At the PBEsol level, ScInGaAl₂N₅ (Cm) shows an energy relative to the composition-weighted average of In₂GaAl₂N₅ and Sc₂GaAl₂N₅ in their Imm2 forms of -3.511 meV atom⁻¹.